Computed values

- K2Mo2O7 (P-1), N substitutional on O (site 3 of 7), 1 of 28 replaced: r2SCAN0 computed widest gap near the Fermi level 3.814 eV, computed gap between filled and empty levels 3.814 eV, net spin moment of the cell 1 μB, largest spin moment on one atom 0.707 μB
- Ca2MgO3(11-20) slab (P-3m1), 8.1 Å thick film: r2SCAN+D3(BJ) surface energy 1.91 J/m²